DFT results

## VMn3Ge2C2 (space group P3m1, no. 156)
PET-OMat-S (machine-learned potential) results
remark: without LO-TO splitting
top zone-centre optical mode: 636 cm⁻¹

## LaRh2Si2N (space group I4/mmm, no. 139), (100)-plane biaxial strain: +4.5%, cell clamped out of plane
HSE results
remark: without LO-TO splitting
top zone-centre optical mode: 778 cm⁻¹